DFT results

β-molybdenum diboride, point defect Re_Mo, with 12.5% rhenium
functional: PBEsol
lattice constant a: 3.001 Å
unit cell dimension c: 20.75 Å
⟨dNN⟩ (dopant site, 10-fold coordination): 2.327 Å
per-atom volume change ΔV/V0: -0.367 %